{"formula": "Cu₂O(100) representing native copper oxide (bridging OH density 5.6 nm⁻²) versus a-SiO₂ (OH density 4.1 nm⁻²)", "case": "initial uptake of tetrakis(dimethylamido)zirconium with no inhibitor, p_precursor = 10 Pa", "xc": "transition-state theory on rev-vdW-DF2//r2SCAN+rVV10 (no better than guessing on published processes)", "remark": "this method missed its lab check on sticking probabilities; first steps on ideal surfaces, not a film's selectivity; one patch of a glass that a learned potential made; the slab has a lower form; this approach missed its lab check on selectivity; uptake on SiO2 may be too high; uptake on oxidised Cu may be too high", "log10 of the uptake rate on oxidised Cu over that on SiO₂ at 150 °C": 0.0, "log10 of the uptake rate on oxidised Cu over that on SiO₂ at 250 °C": 0.0, "log10 of the uptake rate on oxidised Cu over that on SiO₂ at 350 °C": 0.0}